First-principles data

ZnSiN2 [P3m1, No. 156] | PET-MAD-S 1.6 (machine-learned potential) | cell volume per atom 10.4 Å^3/atom
VLaLiO4 (100) [P4/nmm, No. 129], 7.6 Å thick film | PBE | DOS near E_F (about ±0.2 eV) 0.311 states/eV per atom | maximum local spin moment 0.739 μB